With r2SCAN meta-GGA, we obtain for Cl-doped wurtzite CdS (P6₃mc) with 6.25% of the S sites replaced by Cl (1.2×10²¹ cm⁻³) (periodically repeated neutral impurities, r2SCAN+rVV10 lattice of the pure host) (remark: not checked against measurements) a mean linear lattice strain if the cell were freed of 0.581 %, a lattice strain along c if the cell were freed of 0.759 %, a lattice strain perpendicular to c if the cell were freed of 0.492 %, a linear lattice strain per dopant density of 4.65 Å³ and a computed change in the band gap from the dopants' lattice strain alone of -0.048 eV.

Calculations on Pt(CH3)2 + PH3 → PtH(CH3)2(PH2) (gas phase, oxidative addition) with transition-state theory with Eckart tunneling on r2SCAN-D4//ωB97X-D3(BJ) (remark: the same calculation in ωB97M-V missed its lab check on rates; a lower saddle may exist; needs a change of spin, so may be far slower; may be far slower at low pressure; the pair may be trapped as a complex; a path in another spin may be far faster; strong spin-orbit coupling is left out) yield a log10 of the rate constant in cm³ molecule⁻¹ s⁻¹ (100 °C, triplet path, high-pressure limit) of -25.1, a log10 of the rate constant in cm³ molecule⁻¹ s⁻¹ (200 °C, triplet path, high-pressure limit) of -22.3, a log10 of the rate constant in cm³ molecule⁻¹ s⁻¹ (300 °C, triplet path, high-pressure limit) of -20.4 and a log10 of the rate constant in cm³ molecule⁻¹ s⁻¹ (400 °C, triplet path, high-pressure limit) of -19.1.

Calculations on CdTe (F-43m) with N replacing 6.25% of the Te atoms (9.0×10²⁰ cm⁻³) (neutral dopants in a periodic supercell, lattice constants fixed at the undoped r2SCAN+rVV10 values, without SOC) with HSE06 on r2SCAN geometries (remark: not checked against measurements) yield a Fermi level below the valence band edge (undoped host with as many holes in jellium) of 0.209 eV.

With ωB97X-D3(BJ), we obtain for the gas-phase protolysis Pt(MeCp)(CH3)2(NH2) + NH3 → Pt(MeCp)(CH3)(NH2)2 + CH4 a Pt-N distance (new bond in the first product) of 2.02 Å, a Pt-N Mayer bond order (new bond in the first product) of 0.88, a Hirshfeld charge on the Pt in the first product of 0.56 e, a H-C distance (new bond in the second product) of 1.10 Å and a H-C Mayer bond order (new bond in the second product) of 1.00.

With HSE06 hybrid DFT, we obtain for Fe on Ga's site next to Mg on Ga's site in beta-Ga2O3 (space group C2/m) (charge -1, spin 5/2, on the Ga site with 6 O at a mean 2.00 Å and the Ga site with 6 O at a mean 2.00 Å, about C1 symmetry, nucleus: Ga with 4 O at 1.81 to 1.87 Å, 3.26 Å from the atom with the most spin) (remark: the isotropic part lacks core polarization) an isotropic ⁶⁹Ga hyperfine coupling a of 9.75 MHz and an axial ⁶⁹Ga hyperfine coupling b (A∥ = a + 2b) of 1.03 MHz.

Calculations on a Zn atom (bonded to 4 O; 4.00 Å from the defect) at interstitial H (charge +1; as a hydroxyl; nearest metals In at 2.6 Å, In at 2.7 Å, In at 2.8 Å, In at 2.9 Å and Ga at 3.1 Å) in amorphous oxide with a metal composition of In:Ga:Zn = 4:2:3 with HSE06 on r2SCAN geometries (remark: such values missed their lab check; a learned potential made the glass) yield a quadrupole coupling C_Q of ⁶⁷Zn of 32.5 MHz.

With r2SCAN+rVV10, we obtain for the band of the O-H stretch of hydrogen-bonded OH bonded to two Al (one mode per cell) at the reacting site after the step Ru(dmbd)(CO)3 → Ru(dmbd)(CO)2* + CO (dmbd = 2,3-dimethylbutadiene) on hydroxylated α-Al2O3(0001), with 15.3 bridging OH per nm² (1.4 nm² cell) (remark: not checked against measurements; the product may have lower forms) an infrared intensity (per cell, field normal to the surface) of 88 km/mol.

Calculations on aqueous [Ru(NO3)2(OH)(H2O)3] (octahedral, doublet, ligand bound by 2 O; ligand, in any protonation state: nitrate) with B3LYP-D4/C-PCM with 12 explicit outer waters yield a mean bond length from Ru to the ligand's O of 2.082 Å, a mean bond length from Ru to hydroxide of 1.948 Å, a mean bond length from Ru to water of 2.083 Å, a number of hydrogen bonds donated to the outer waters of 5 and a number of hydrogen bonds accepted from the outer waters of 6.

With RPBE on rescaled r2SCAN geometries, we obtain for a pair of substitutional iridium (replacing copper) and interstitial oxygen atoms in cubic Cu (space group Fm-3m) (108 atoms in the defect-free supercell) (remark: not checked against measurements) a binding energy (of the most stable configuration found, positive if they attract) of 0.002 eV.

With r2SCAN meta-GGA, we obtain for a defect pair of a C dopant on an O site and a La dopant on a Hf site (C_O–La_Hf) in polar orthorhombic HfO2 (space group Pca21) (ground-state structure at each charge state q) (remark: not checked against measurements) a transition level above valence band (0/-1) of 2.51 eV, a pressure coefficient of the transition level's height above the valence band (0/-1) of -1 meV/GPa and a pressure coefficient of the transition level's depth below the conduction band (0/-1) of 12 meV/GPa.

Calculations on solid C7H16BN (SMILES [BH3-][N+]12CCC(CC1)CC2) (molecular solid, space group P213, 4 formula units in the primitive cell) with rev-vdW-DF2 (remark: this method missed its lab check on differences between like compounds; melting and decomposition are ignored; this functional's sublimation energies depend on the pseudopotentials) yield a log10 of the vapor pressure in Pa (25 °C) of -1.6, a log10 of the vapor pressure in Pa (75 °C) of 0.7, a log10 of the vapor pressure in Pa (125 °C) of 2.4, a log10 of the vapor pressure in Pa (175 °C) of 3.7 and a sublimation temperature at a vapor pressure of 1 Torr of 388 K.

With r2SCAN meta-GGA, we obtain for C interstitial at the coincidence-site interface between Si-terminated CoSi2(111) and Ta-terminated WC-type TaN(0001) (area per solute 0.86 nm², supercell with 7:12 surface cells, rotation angle 10.9°, in-plane strains in TaN of -2.2% and -2.2%) (remark: this method missed its lab check; an idealized interface, with no sites tried inside the TaN; it's nearly two separate defects in one place; the conductor would break within itself first) a Rice-Wang change in the work of separation per solute atom (negative if embrittling) (solute on the CoSi2 fracture surface) of 0.75 eV and a change in the work of separation per area (solute on the CoSi2 fracture surface) of 0.14 J/m².

With LAK on r2SCAN geometries, we obtain for β-Ga2O3 (C2/m) with P on 4.17% of the Ga sites (1.6×10²¹ cm⁻³) (periodic array of neutral dopants, site beside 4 O, at the undoped r2SCAN lattice, site symmetry m, no spin-orbit coupling) (remark: not checked against measurements; another form is close in energy, and other methods may prefer it; the conduction band edge is ill-defined) a shift on doping of the lowest level into which the conduction band edge splits of -1.039 eV, a spectral weight of the lowest level into which the conduction band edge splits of 39 %, a shift on doping of the second-lowest level into which the conduction band edge splits of 0.465 eV and a spectral weight of the second-lowest level into which the conduction band edge splits of 58 %.

With DFT (PBEsol), we obtain for diffusion of the pair of substitutional B and a vacancy on Si sites along the Σ5 (310)[001] symmetric tilt grain boundary in fluorite CoSi2 (remark: not checked against measurements; a lower path may exist) a migration barrier (along [001]) of 2.71 eV, a migration barrier (along [1-30]) of 2.85 eV, a migration barrier in the easiest direction minus the bulk's of 1.21 eV and a migration barrier in the easiest direction minus the bulk's, plus the segregation energy of -1.18 eV.

With ωB97X-D3(BJ), we obtain for gaseous TaF4(NiPr2)⁺ (doublet, cation of: (diisopropylamido)tetrafluorotantalum) (remark: the ion is at best metastable) a zero-point energy of 5.572 eV.

With RPBE-D3//r2SCAN+rVV10, we obtain for Pt(MeCp)Me3 adsorbed on Si(111), with one Cl on each top Si atom (not dissociated, surface concentration 0.87E14 cm-2) (remark: not checked against measurements) an adsorption energy (negative if bound) of -0.48 eV.